amorphous In-Ga-Zn oxide (In:Ga:Zn = 4:2:3), O atom (of a hydroxyl; neighbours In at 2.14 Å (which has 6 O), In at 2.20 Å (6 O); H at 0.983 Å; 0.98 Å from the defect) at interstitial H (charge -1; as a hydroxyl; nearest metals Zn at 2.5 Å, In at 2.5 Å, In at 2.5 Å, In at 2.7 Å and Zn at 2.9 Å) by HSE06 ΔSCF on r2SCAN geometries (remark: a learned potential made the glass; it may ionize in a larger cell; metals trap two of the electrons, and in HSE06 such forms are almost never as stable as charge +1; without the cell's charged background, about 0.2 eV higher per unit of positive charge) → core-level O 1s binding-energy shift (relative to its element's mean in the defect-free film) 1.14 eV
non-crystalline In–Ga–Zn oxide with [In]:[Ga]:[Zn] = 3:1:1, O atom (neighbours In at 2.15 Å (which has 5 O), In at 2.17 Å (4 O), In at 2.24 Å (5 O), In at 2.43 Å (7 O); 2.84 Å from the defect) at an O vacancy holding two H (charge 0; as two H on metals; the missing O was bonded to 3 In; nearest metals In at 2.0 Å, In at 2.2 Å, In at 2.5 Å, Zn at 2.6 Å and In at 3.6 Å) by r2SCAN ΔSCF (remark: not checked against measurements; a learned potential made the glass) → core-level O 1s binding-energy shift (relative to its element's mean in the defect-free film) 0.09 eV
low-density amorphous InGaZnO4 (5.24 g/cm³), O atom (neighbours Ga at 1.82 Å (which has 4 O), Zn at 1.92 Å (4 O), Zn at 1.98 Å (3 O); 2.96 Å from the defect) at interstitial H (charge -1; as H on metal; nearest metals Zn at 1.6 Å, Zn at 1.7 Å, Ga at 2.7 Å, Zn at 3.1 Å and In at 3.1 Å) by r2SCAN ΔSCF (remark: not checked against measurements; a learned potential made the glass; usually not the lowest form at this charge; without the cell's charged background, about 0.2 eV higher per unit of positive charge) → core-level O 1s binding-energy shift (relative to its element's mean in the defect-free film) -0.27 eV
amorphous SiO2 with 4.1 OH per nm², O atom (in a molecule with no bond to the surface; bonded to C; accepting 2 H bonds from O) of intact adsorbed benzaldehyde, coverage 0.69 per nm² by r2SCAN ΔSCF on r2SCAN+rVV10 geometries (remark: not checked against measurements; one small patch, and a learned potential made the glass; the surface is metastable, as it has a lower form; at best metastable, as a reacted form is lower) → core-level O 1s binding-energy shift (relative to O bonded to C in gaseous benzaldehyde) 0.63 eV, initial-state part of the O 1s shift (relative to O bonded to C in gaseous benzaldehyde) 1.51 eV, final-state (screening) part of the O 1s shift (relative to O bonded to C in gaseous benzaldehyde) -0.88 eV
monoclinic hafnia [#14], Hf-site As (As_{Hf}), charge -1, atom: O with 1 As at 1.87 Å and 2 Hf at 2.11 to 2.12 Å, 1.9 Å from the defect by HSE06 ΔSCF on r2SCAN geometries (remark: such values missed their lab check) → core-level O 1s binding-energy shift (relative to the same site in the perfect crystal) 0.40 eV, core-level O 1s binding-energy shift (relative to the mean over O's sites in the perfect crystal) 0.14 eV
amorphous In-Ga-Zn oxide (In:Ga:Zn = 1:3:2), hydroxyl's O at interstitial H (charge -1; with two electrons trapped on metals) by r2SCAN ΔSCF (remark: a learned potential made the glass; without the cell's charged background, about 0.2 eV higher per unit of positive charge; some sites may ionize in a larger cell; some sites include a lasting rearrangement of the glass; most sites are probably less stable than at charge +1) → core-level O 1s binding-energy shift (relative to its element's mean in the defect-free film, mean over 21 sites) 0.86 eV, core-level O 1s binding-energy shift (relative to its element's mean in the defect-free film, lowest of 21 sites) -0.20 eV, core-level O 1s binding-energy shift (relative to its element's mean in the defect-free film, highest of 21 sites) 1.62 eV, core-level O 1s binding-energy shift (relative to its element's mean in the defect-free film, mean over the 7 sites where it's bonded to 1 Ga and 1 Zn) 0.90 eV, core-level O 1s binding-energy shift (relative to its element's mean in the defect-free film, mean over the 3 sites where it's bonded to 1 In, 1 Ga and 1 Zn) 0.22 eV
non-crystalline In–Ga–Zn oxide with [In]:[Ga]:[Zn] = 3:1:2, O atom (neighbours Ga at 1.79 Å (which has 4 O), Zn at 1.94 Å (4 O), Zn at 2.05 Å (4 O)), defect-free, quenched sample 4 by HSE06 ΔSCF on r2SCAN geometries (remark: not checked against measurements; a learned potential made the glass) → core-level O 1s binding-energy shift (relative to its element's mean in the defect-free film) 0.10 eV
rutile SnO2 [P42/mnm], vanadium (V, which isn't a vacancy) on Sn's site, charge +1, atom: O with 1 V at 1.88 Å and 2 Sn at 2.14 to 2.15 Å, 1.9 Å from the defect by r2SCAN ΔSCF (remark: such values missed their lab check) → core-level O 1s binding-energy shift (relative to the perfect crystal) 0.24 eV, initial-state part of the O 1s shift (relative to the perfect crystal) 0.87 eV, final-state (screening) part of the O 1s shift (relative to the perfect crystal) -0.63 eV
Mo(110)-(2×1) with 0.5 ML of O in threefold hollow sites, O atom (in C8H10O2Ru; bonded to C, and to 2 Mo of the surface) of reacted tricarbonyl(2,3-dimethylbutadiene)ruthenium (split into C8H10O2Ru (on Mo and O) and CO (on Mo)), coverage 0.89 per nm² by PBEsol ΔSCF on r2SCAN+rVV10 geometries (remark: not checked against measurements; other products may be lower) → core-level O 1s binding-energy shift (relative to O bonded to C in gaseous Ru(dmbd)(CO)3, after adding the adsorbate-free surface's work function) -2.21 eV
Al-doped HfO2/SiO2 dielectric stack on the (001) surface of silicon, O atom (bonded to 2 Si at 1.63 to 1.64 Å with an angle of 119°; 2.4 Å into the amorphous SiO2 from the SiO2/HfO2 interface nearest the channel's lower face) in a stack by PBEsol ΔSCF on HSE06 geometries (remark: atoms' shifts narrowly missed their lab check; one small model of the interface) → core-level O 1s binding-energy shift (relative to the mean line inside the amorphous SiO2 on the channel's upper face) 0.17 eV, initial-state part of the O 1s shift (relative to the mean line inside the amorphous SiO2 on the channel's upper face) 0.25 eV, final-state (screening) part of the O 1s shift (relative to the mean line inside the amorphous SiO2 on the channel's upper face) -0.08 eV
bilayer of a-HfO2 on top of a-SiO2, O atom (bonded to 3 Hf at 2.04 to 2.11 Å; 4.2 Å from the defect's centre; 1.6 Å into the amorphous HfO2 from the interface) at interstitial H (charge +1; 4.6 Å into the amorphous HfO2 from the interface) in a stack by PBEsol ΔSCF on HSE06 geometries (remark: atoms' shifts narrowly missed their lab check; one small model of the interface) → core-level O 1s binding-energy shift (relative to the mean line inside the amorphous HfO2 without the defect) 0.71 eV, initial-state part of the O 1s shift (relative to the mean line inside the amorphous HfO2 without the defect) 0.54 eV, final-state (screening) part of the O 1s shift (relative to the mean line inside the amorphous HfO2 without the defect) 0.17 eV
TiN(111)/orthorhombic Hf0.5Zr0.5O2/TiN(111) stack, O atom (bonded to 2 Ti at 2.12 to 2.32 Å and 2 Zr at 2.13 to 2.17 Å; 2.9 Å from the defect's centre; 1.6 Å into the orthorhombic Hf0.5Zr0.5O2 from the electrode's outer plane that the polarization points towards) at Al on Ti's site (in the electrode's outer plane that the polarization points towards) in a stack by PBEsol ΔSCF on r2SCAN geometries (remark: atoms' shifts narrowly missed their lab check; one small model of the interface; includes a wider rearrangement of the stack; atoms move off their sites; the stack's own moments are left out; the shift's zero is unsure by a few tenths of an eV) → core-level O 1s binding-energy shift (relative to the mean line 3 to 5.5 Å from the metal in the orthorhombic Hf0.5Zr0.5O2 without the defect) -0.56 eV, initial-state part of the O 1s shift (relative to the mean line 3 to 5.5 Å from the metal in the orthorhombic Hf0.5Zr0.5O2 without the defect) -0.03 eV, final-state (screening) part of the O 1s shift (relative to the mean line 3 to 5.5 Å from the metal in the orthorhombic Hf0.5Zr0.5O2 without the defect) -0.53 eV
monoclinic HfO2(010) sandwiched between W(110) electrodes with 5.6 additional O atoms/nm², O atom (bonded to 3 Hf at 2.04 to 2.12 Å; 2.8 Å from the defect's centre; 4.5 Å into the monoclinic HfO2(010) from the electrode's outer plane) at Cl on O's site (2.1 Å into the monoclinic HfO2(010) from the electrode's outer plane) in a stack by LAK ΔSCF on r2SCAN geometries (remark: atoms' shifts narrowly missed their lab check; one small model of the interface; includes a wider rearrangement of the stack; atoms move off their sites; the shift's zero is unsure by a few tenths of an eV) → core-level O 1s binding-energy shift (relative to the mean line 3 to 5.5 Å from the metal in the monoclinic HfO2(010) without the defect) -0.07 eV
atomistic model 3 of SiO2 on the (001) surface of silicon, O atom (bonded to 2 Si at 1.61 to 1.62 Å with an angle of 136°; 5.3 Å into the amorphous SiO2 from the interface) in a stack by r2SCAN ΔSCF on HSE06 geometries (remark: atoms' shifts narrowly missed their lab check; one small model of the interface) → core-level O 1s binding-energy shift (relative to the mean line inside the amorphous SiO2) -0.05 eV
β-gallium(III) oxide [#12], Ge-vacancy pair (Ge_{Ga}–v_{Ga}), charge -2, on the Ga site with 4 O at 1.84 to 1.87 Å, atom: O with 2 Ga at 1.84 to 1.93 Å and 1 Ge at 1.94 Å, 1.8 Å from the defect by PBEsol ΔSCF on r2SCAN geometries (remark: such values missed their lab check) → core-level O 1s binding-energy shift (relative to the same site in the perfect crystal) -0.99 eV, core-level O 1s binding-energy shift (relative to the mean over O's sites in the perfect crystal) -0.88 eV
a-InZnO (In:Zn = 1:1), O atom (neighbours Zn at 1.99 Å (which has 3 O), In at 2.08 Å (5 O), In at 2.11 Å (5 O), Zn at 2.42 Å (4 O); 2.39 Å from the defect) at an O vacancy (charge 0; the missing O was bonded to 1 In and 3 Zn; nearest metals Zn at 1.5 Å, Zn at 1.7 Å, Zn at 1.7 Å, Zn at 2.7 Å and In at 3.0 Å) by HSE06 ΔSCF on r2SCAN geometries (remark: not checked against measurements; a learned potential made the glass; it may ionize in a larger cell; includes a lasting rearrangement of the glass) → core-level O 1s binding-energy shift (relative to its element's mean in the defect-free film) 0.07 eV
SiO2 on the polar faces of GaN, O atom (bonded to 1 H at 0.98 Å, 1 Si at 1.68 Å and 1 Ga at 1.92 Å; bonded to the added H; 2.9 Å into the amorphous SiO2 from the interface at the N face (000-1) of GaN) at interstitial H (charge +1; 3.6 Å into the amorphous SiO2 from the interface at the N face (000-1) of GaN) in a stack by r2SCAN ΔSCF on HSE06 geometries (remark: atoms' shifts narrowly missed their lab check; one small model of the interface) → core-level O 1s binding-energy shift (relative to the same atom without the defect) 3.50 eV
amorphous In-Ga-Zn oxide (In:Ga:Zn = 2:1:2), O atom (neighbours In at 2.08 Å (which has 5 O), Ga at 2.11 Å (5 O), In at 2.18 Å (5 O), In at 2.25 Å (6 O)), defect-free, quenched sample 3 by LAK ΔSCF on r2SCAN geometries (remark: not checked against measurements; a learned potential made the glass) → core-level O 1s binding-energy shift (relative to its element's mean in the defect-free film) -0.15 eV
clean (111) surface of iridium, O atom (bonded to 2 H, and to Ir of the surface) of intact adsorbed H2O, coverage 0.98 per nm² by r2SCAN ΔSCF on r2SCAN+rVV10 geometries (remark: not checked against measurements) → core-level O 1s binding-energy shift (relative to O bonded to 2 H in gaseous H2O, after adding the adsorbate-free surface's work function) -1.21 eV, initial-state part of the O 1s shift (relative to O bonded to 2 H in gaseous H2O, after adding the adsorbate-free surface's work function) 2.80 eV, final-state (screening) part of the O 1s shift (relative to O bonded to 2 H in gaseous H2O, after adding the adsorbate-free surface's work function) -4.01 eV
bare, unpassivated (001) surface of the C54 polymorph of TiSi2, O atom (in OH; bonded to H, and to Si and Ti of the surface; donating an H bond to O) of reacted H2O2 (split into OH (on Ti) and OH (on Si and Ti)), coverage 0.64 per nm² by r2SCAN ΔSCF on r2SCAN+rVV10 geometries (remark: not checked against measurements; the thin slab distorts; the surface is metastable, as it has a lower form; other products may be lower) → core-level O 1s binding-energy shift (relative to O bonded to H and O in gaseous H2O2, after adding the adsorbate-free surface's work function) -4.80 eV, initial-state part of the O 1s shift (relative to O bonded to H and O in gaseous H2O2, after adding the adsorbate-free surface's work function) -0.84 eV, final-state (screening) part of the O 1s shift (relative to O bonded to H and O in gaseous H2O2, after adding the adsorbate-free surface's work function) -3.96 eV
monoclinic HfO2(010) slab contacted on both sides by TiN(001), with a surplus of 3.7 O atoms nm⁻², O atom (bonded to 1 Ti at 1.96 Å and 2 Hf at 2.02 to 2.04 Å; 0.1 Å from the defect's centre; 1.9 Å into the monoclinic HfO2(010) from the electrode's outer plane) at an O vacancy (2.0 Å into the monoclinic HfO2(010) from the electrode's outer plane) in a stack by PBEsol ΔSCF on r2SCAN geometries (remark: atoms' shifts narrowly missed their lab check; one small model of the interface; includes a wider rearrangement of the stack; atoms move off their sites; the defect has rebonded away from its first site; the shift's zero is unsure by a few tenths of an eV) → core-level O 1s binding-energy shift (relative to the mean line 3 to 5.5 Å from the metal in the monoclinic HfO2(010) without the defect) -0.24 eV, initial-state part of the O 1s shift (relative to the mean line 3 to 5.5 Å from the metal in the monoclinic HfO2(010) without the defect) 0.04 eV, final-state (screening) part of the O 1s shift (relative to the mean line 3 to 5.5 Å from the metal in the monoclinic HfO2(010) without the defect) -0.28 eV
non-crystalline In–Ga–Zn oxide with [In]:[Ga]:[Zn] = 1:1:2, O atom (neighbours Zn at 1.88 Å (which has 4 O), Zn at 1.90 Å (4 O), In at 2.13 Å (5 O); 3.12 Å from the defect) at an O vacancy holding one H (charge -1; as H on metal; the missing O was bonded to 1 In, 1 Ga and 2 Zn; nearest metals Zn at 2.1 Å, In at 2.3 Å, Zn at 2.3 Å, Ga at 2.5 Å and Ga at 3.4 Å) by LAK ΔSCF on r2SCAN geometries (remark: not checked against measurements; a learned potential made the glass; metals trap two of the electrons, and in HSE06 such forms are almost never as stable as charge +1; includes a lasting rearrangement of the glass; without the cell's charged background, about 0.2 eV higher per unit of positive charge) → core-level O 1s binding-energy shift (relative to its element's mean in the defect-free film) -0.92 eV
non-crystalline In–Ga–Zn oxide with [In]:[Ga]:[Zn] = 2:1:1, O atom (of a hydroxyl; neighbours Zn at 2.10 Å (which has 4 O), In at 2.21 Å (5 O), In at 2.28 Å (5 O); H at 1.007 Å; 1.01 Å from the defect) at interstitial H (charge +1; as a hydroxyl; nearest metals Ga at 2.5 Å, Zn at 2.6 Å, In at 2.7 Å, Zn at 2.8 Å and In at 3.0 Å) by HSE06 ΔSCF on r2SCAN geometries (remark: a learned potential made the glass; includes a lasting rearrangement of the glass; without the cell's charged background, about 0.2 eV higher per unit of positive charge) → core-level O 1s binding-energy shift (relative to its element's mean in the defect-free film) 1.14 eV
wurtzite ZnO [P63mc], Li on Zn's site next to a vacancy of O, charge +1, atom: O with 1 Li at 1.87 Å and 3 Zn at 1.93 to 1.95 Å, 1.9 Å from the defect by PBEsol ΔSCF on r2SCAN geometries (remark: such values missed their lab check) → core-level O 1s binding-energy shift (relative to the perfect crystal) -0.17 eV
a-SiO2-coated a-InGaZnO4 (model structure 2), O atom (bonded to 1 H at 0.98 Å and 1 Si at 1.66 Å with an angle of 114°; bonded to the added H; 0.5 Å into the amorphous InGaZnO4 from the interface) at an O vacancy with added H (charge +3; 0.4 Å into the amorphous InGaZnO4 from the interface) in a stack by r2SCAN ΔSCF on HSE06 geometries (remark: atoms' shifts narrowly missed their lab check; one small model of the interface; includes a wider rearrangement of the stack; atoms move off their sites; the passivant doesn't stay bonded at the defect) → core-level O 1s binding-energy shift (relative to the same atom without the defect) 2.84 eV
clean (110) surface of tungsten, O atom (in Cl2MoO; bonded to Mo, and to W of the surface) of the adsorbed product of the step MoO2Cl2 → MoOCl2* + O*, coverage 0.88 per nm² by PBEsol ΔSCF on r2SCAN+rVV10 geometries (remark: not checked against measurements; the product may have lower forms) → core-level O 1s binding-energy shift (relative to O bonded to Mo in gaseous MoO2Cl2, after adding the adsorbate-free surface's work function) -3.30 eV
structural model 2 of the SiO2 film on Si3N4, O atom (bonded to 2 Si at 1.62 to 1.64 Å with an angle of 146°; 5.1 Å into the amorphous SiO2 from the interface) in a stack by r2SCAN ΔSCF on HSE06 geometries (remark: atoms' shifts narrowly missed their lab check; one small model of the interface) → core-level O 1s binding-energy shift (relative to the mean line inside the amorphous SiO2) 0.17 eV
HfO2 (amorphous) on WS2 (monolayer), O atom (bonded to 3 Hf at 2.00 to 2.11 Å; 3.8 Å from the defect's centre; 4.4 Å into the amorphous HfO2 from the interface) at an O dangling bond (backed by three Hf) (charge -1; 2.0 Å into the amorphous HfO2 from the interface) in a stack by PBEsol ΔSCF on HSE06+D3(BJ) geometries (remark: atoms' shifts narrowly missed their lab check; one small model of the interface) → core-level O 1s binding-energy shift (relative to the same atom without the defect) -0.29 eV, initial-state part of the O 1s shift (relative to the same atom without the defect) -0.29 eV, final-state (screening) part of the O 1s shift (relative to the same atom without the defect) 0.00 eV
clean Si-Co-Si trilayer-terminated CoSi2(111), O atom (bonded to H and C) of intact adsorbed acetic acid, coverage 0.91 per nm² by RPBE ΔSCF on r2SCAN+rVV10 geometries (remark: not checked against measurements; at best metastable, as a reacted form is lower) → core-level O 1s binding-energy shift (relative to O bonded to H and C in gaseous AcOH, after adding the adsorbate-free surface's work function) -1.63 eV
a-Al2O3/β-Ga2O3(-201), O atom (bonded to 3 Al at 1.75 to 1.85 Å; 1.1 Å into the amorphous Al2O3 from the interface) in a stack by HSE06 ΔSCF (remark: atoms' shifts narrowly missed their lab check; one small model of the interface; the glass has partly ordered; includes this model's interface dipole) → core-level O 1s binding-energy shift (relative to the mean line inside the β-Ga2O3) 0.78 eV
non-crystalline In–Ga–Zn oxide with [In]:[Ga]:[Zn] = 10:1:1, O atom (neighbours In at 2.11 Å (which has 6 O), In at 2.12 Å (4 O), Zn at 2.13 Å (4 O), In at 2.28 Å (3 O); 3.35 Å from the defect) at an O vacancy (charge 0; the missing O was bonded to 3 In; nearest metals In at 1.3 Å, In at 1.9 Å, In at 2.5 Å, In at 3.6 Å and In at 3.6 Å) by HSE06 ΔSCF on r2SCAN geometries (remark: not checked against measurements; a learned potential made the glass; includes a lasting rearrangement of the glass) → core-level O 1s binding-energy shift (relative to its element's mean in the defect-free film) 0.50 eV
tetragonal germania, N-vacancy pair (N_{O}–v_{O}), charge -1, atom: O with 3 Ge at 1.83 to 1.91 Å, 2.5 Å from the defect by r2SCAN ΔSCF (remark: such values missed their lab check) → core-level O 1s binding-energy shift (relative to the perfect crystal) -0.90 eV, initial-state part of the O 1s shift (relative to the perfect crystal) -0.62 eV, final-state (screening) part of the O 1s shift (relative to the perfect crystal) -0.28 eV